DFT results

formula  symmetry  case  functional  result
WHfCAl  R3m  on the lattice of WTiCAl  MACE-MPA-0 (machine-learned potential)  frequency of the lowest Γ-point optical mode (negative values denote imaginary frequencies) 127.5 cm^-1
Ru₃W  P6₃/mmc  -  DFT-PBEsol  formation energy -0.06 eV/atom
GeSiO₄  P321  -  SCAN  computed energy band gap 4.48 eV
W₂TaGe₃Si₃  I4mm  -  DFT-PBEsol  formation energy -0.27 eV/atom